Simulation summary

## orthorhombic Ag2Co2La7 in Imm2, No. 44
r2SCAN results
interband ε2 (3 eV): 11
interband ε2 (5 eV): 3.9

## cubic AlPtSr in P2_13, No. 198
r2SCAN results
unscreened plasma energy of free electrons: 3.77 eV
lowest plasmon: 11.12 eV
sunlight absorbed by an opaque piece: 46 %
daylight through a 10 nm film: 34 %
mean interband ε2 from 800 to 2500 nm: 23